crystal & case & functional & remark & dopant or impurity segregation energy, bulk Ru substitutional site as zero (negative if trapped) [eV] \\
\hline
hcp-Ru STGB (10$\bar{1}$1)[1$\bar{2}$10] with Pt solute & solute on the Ru site 2.3 Å away from the interface plane, boundary area of 0.66 nm² per solute atom & DFT (r2SCAN) & this method missed its lab check & -0.03 \\